Computed values

According to DFT (r2SCAN), H at the coincidence boundary between Ru (0001) and WC-prototype TaN (0001) terminated by Ta (most stable site, one solute atom per 1.01 nm², matched at 16:13 surface cells, rotated by 13.9°, TaN strained by 2.2% and 2.2%) (remark: an idealized interface, with no sites tried inside the TaN) has a shortest H-Ta distance from the solute of 1.89 Å, a shortest H-N distance from the solute of 2.54 Å, a shortest H-Ru distance from the solute of 2.56 Å, a Bader charge of the H solute of -0.59 e and a Voronoi volume of the H solute of 10.0 Å³.